First-principles data

RbTlO in R3m / DFT-LDA / θD from the mean sound velocity 174.5 K
AlYO3 in P3m1, no. 156 / GAM / θD from the mean sound velocity 425.2 K
AlCu2Ta in P4/mmm, no. 123 / DFT-LDA / θD from the mean sound velocity 370.6 K
SnGa2MgN4 in Pmm2, no. 25 / GGA-PBEsol / θD from the mean sound velocity 524.5 K
HgAg2GeTe2Se2 in C2, no. 5 / MACE-MPA-0 (machine-learned potential) / θD from the mean sound velocity 144.1 K
BaRa3O4 in Cmmm, no. 65 / optPBE-vdW / θD from the mean sound velocity 238.3 K
Zn2Cd2MgO5 in R3m, no. 160 / HISS / θD from the mean sound velocity 352.7 K
Pt3CdO6 in Cmmm, no. 65 / r²SCAN / θD from the mean sound velocity 382.3 K